Q: What does DFT-r2SCAN give for Ti6Pd7Al16 (space group Fm-3m)?
A: The net magnetic moment μ is 0.00 μB per atom.